formula  case  functional  remark  stable charge state throughout the Ge band gap [e]
Ge dangling bond (backed by three O) with added OH near the interface of GeO2 on Ge(001)  distance from interface 2 into the amorphous GeO<sub>2</sub>: 3.6 Å  HISS  one site in one model; shallow levels aren't counted; a lower structure may be missing  0.00